Calculated properties

Compound & System & Functional & Remark & Work function Φ [eV] \\
\hline
NbW$_{4}$S$_{5}$Se$_{5}$ & Bi substituting for Se (site 1 of 5) in a sheet, 1 in 10 & DFT (r2SCAN) & doubtful & 5.21 \\